Computed values

compound  case  functional  work function at a coverage of 6.4 per nm² [eV]  mean Bader partial charge summed over each adsorbate, at 6.4 adsorbates per square nanometer [e]  work function at a coverage of 7.2 per nm² [eV]  mean Bader partial charge summed over each adsorbate, at 7.2 adsorbates per square nanometer [e]
CH3C(ads) layer on MoSi2(110) (tetragonal phase, Mo/Si-term.)  1.25 nm² cell  rev-vdW-DF2  3.73  -1.47  3.58  -1.45